We ran SevenNet-0 (machine-learned potential) on SrMgO2 (P3121, trigonal) and found that its energy of formation is -2.64 eV/atom.

We ran optB88-vdW on ZrVMo (Imma, orthorhombic) (remark: doubtful: it includes the strain energy of another functional's geometry) and found that its energy of formation is -0.12 eV/atom.

We ran SevenNet-0 (machine-learned potential) on ZrV3Ru4 (Im-3m, cubic) and found that its energy of formation is -0.25 eV/atom.

We ran OFR2 on RaSnO3 (Pm-3m, cubic) and found that its energy of formation is -2.26 eV/atom.